Computed values

RPBE on rescaled r2SCAN geometries predicts that (100) cleavage through a layer of substitutional Re on Mo sites in molybdenum in Im-3m, cubic (Re areal density 2.52 nm⁻², i.e. 1 per 4 in-plane primitive cells, uncharged cell, interlayer spacing 1.58 Å at the cut) (remark: not checked against measurements; may be of another magnetic state) has a change in rigid work of separation per Re atom relative to the pure crystal of 0.15 eV, a σ_max of the rigid traction–separation curve (estimated at the r²SCAN peak position) of 37.8 GPa and a relative change in peak traction compared with the pure crystal, estimated at the r2SCAN peak opening of 1.9 %.